With r²SCAN, we obtain for an In atom (bonded to 5 O and 1 H; to 6 O without the defect; 2.03 Å from the defect) at an O vacancy holding one H (charge +1; as H on metal; the missing O was bonded to 2 In and 1 Ga; nearest metals Ga at 1.9 Å, In at 2.1 Å, In at 2.4 Å, Ga at 3.0 Å and In at 3.1 Å) in a-In-Ga-O (cation ratio In:Ga = 2:1) (remark: such values missed their lab check, which had only other elements; a learned potential made the glass) a C_Q (e²qQ/h) of ¹¹⁵In of 182 MHz and a quadrupolar asymmetry parameter η_Q of 0.68.
Calculations on an In atom (with a share of the trapped electrons; neighbours O at 2.14, 2.17 and 2.30 Å; nearest metal Zn at 2.74 Å; 1.99 Å from the defect) at an O vacancy with one H 3.0 Å away (charge -1; as H on metal; the missing O was bonded to 2 Ga and 1 Zn; the metals nearest to the vacant site are Zn at 1.8 Å, In at 2.0 Å, In at 2.5 Å, Ga at 3.3 Å and Ga at 3.5 Å) in amorphous InGaZnO_x (In/Ga/Zn molar ratio 2/3/1) with LAK on r²SCAN geometries (remark: such values missed their lab check, which had only other elements; a learned potential made the glass; metals trap two of the electrons, and in HSE06 such forms are almost never as stable as charge +1; includes a lasting rearrangement of the glass) yield a C_Q (e²qQ/h) of ¹¹⁵In of -376 MHz and a quadrupolar asymmetry parameter η_Q of 0.80.
With LAK on r²SCAN geometries, we obtain for an In atom (bonded to 6 O; 1.88 Å from the defect) at an O vacancy (charge +2; the missing O was bonded to 3 In and 1 Ga; nearest metals In at 1.9 Å, In at 2.2 Å, Ga at 2.4 Å, In at 2.6 Å and In at 3.3 Å) in a-In-Ga-O (cation ratio In:Ga = 3:1) (remark: such values missed their lab check, which had only other elements; a learned potential made the glass) a C_Q (e²qQ/h) of ¹¹⁵In of 345 MHz.
With r²SCAN, we obtain for an In atom (bonded to 5 O and 1 H; to 6 O without the defect; 1.89 Å from the defect) at an O vacancy with one H 4.1 Å away (charge -1; as H on metal; the missing O was bonded to 3 In and 1 Ga; the metals nearest to the vacant site are In at 1.6 Å, In at 1.7 Å, In at 2.5 Å, In at 3.3 Å and In at 3.4 Å) in amorphous InGaZnO_x (In/Ga/Zn molar ratio 4/1/1) (remark: such values missed their lab check, which had only other elements; a learned potential made the glass; it may ionize in a larger cell; metals trap two of the electrons, and in HSE06 such forms are almost never as stable as charge +1) a C_Q (e²qQ/h) of ¹¹⁵In of 121 MHz and a quadrupolar asymmetry parameter η_Q of 0.75.
With r²SCAN, we obtain for an In atom (bonded to 5 O; to 6 O without the defect; 3.52 Å from the defect) at an O vacancy holding one H (charge -1; as H on metal; the missing O was bonded to 3 In; nearest metals In at 1.9 Å, In at 2.0 Å, In at 3.4 Å, In at 3.5 Å and Zn at 3.5 Å) in a-In-Zn-O (cation ratio In:Zn = 5:1) (remark: such values missed their lab check, which had only other elements; a learned potential made the glass; it may ionize in a larger cell; metals trap two of the electrons, and in HSE06 such forms are almost never as stable as charge +1) a C_Q (e²qQ/h) of ¹¹⁵In of -269 MHz and a quadrupolar asymmetry parameter η_Q of 0.49.
With r²SCAN, we obtain for an In atom (with a share of the trapped electrons; neighbours O at 2.11, 2.12 and 2.23 Å; H at 1.80 Å; nearest metal In at 2.99 Å; 1.53 Å from the defect) at an O vacancy holding one H (charge -1; as H on metal; the missing O was bonded to 4 In; nearest metals In at 1.5 Å, In at 2.1 Å, In at 2.2 Å, In at 2.5 Å and Zn at 3.7 Å) in amorphous InGaZnO_x (In/Ga/Zn molar ratio 5/1/6) (remark: such values missed their lab check, which had only other elements; a learned potential made the glass; it may ionize in a larger cell; metals trap two of the electrons, and in HSE06 such forms are almost never as stable as charge +1) a C_Q (e²qQ/h) of ¹¹⁵In of -149 MHz and a quadrupolar asymmetry parameter η_Q of 0.68.
Calculations on an In atom (bonded to 6 O; to 5 O without the defect; 2.41 Å from the defect) at an O vacancy (charge +2; the missing O was bonded to 1 In and 2 Ga; nearest metals Ga at 1.7 Å, In at 2.4 Å, Ga at 2.9 Å, Ga at 3.0 Å and In at 3.4 Å) in amorphous InGaZnO_x (In/Ga/Zn molar ratio 3/2/1) with HSE06 on r²SCAN geometries (remark: such values missed their lab check, which had only other elements; a learned potential made the glass; includes a lasting rearrangement of the glass) yield a C_Q (e²qQ/h) of ¹¹⁵In of -155 MHz.
Calculations on an In atom (bonded to 5 O; to 6 O without the defect; 2.91 Å from the defect) at an O vacancy (charge 0; the missing O was bonded to 4 In; nearest metals In at 1.7 Å, In at 2.0 Å, In at 2.5 Å, In at 2.9 Å and Zn at 3.7 Å) in amorphous InGaZnO_x (In/Ga/Zn molar ratio 10/1/1) with HSE06 on r²SCAN geometries (remark: such values missed their lab check, which had only other elements; a learned potential made the glass; the sign means little, as η is near 1) yield a C_Q (e²qQ/h) of ¹¹⁵In of -186 MHz.